Compound & System & Method & Remark & Vacuum level (VL) shift due to the adsorbate, referenced to the adsorbate-free surface [eV] \\
\hline
am-Al₂O₃ with a surface F concentration of 7.2 at./nm² & reacted NF3 (split into NO (with O from the slab, with no bond to the surface) and 3 × F (on Al)), coverage 0.90 per nm² & r2SCAN on r2SCAN+rVV10 geometries & one small patch, and a learned potential made the glass; the surface is metastable, as it has a lower form; other products may be lower & -1.21 \\